According to r²SCAN+rVV10 on rescaled r²SCAN geometries, interstitial I in TiAlN2 (I41/amd) (most stable site, I taken from I2 gas) (remark: not checked against measurements; the small cell strains the interstitial, raising its energy) has an energy of solution ΔE_sol (ZPE not included) of 14.44 eV and an E_sol incl. r2SCAN ZPE of 14.48 eV.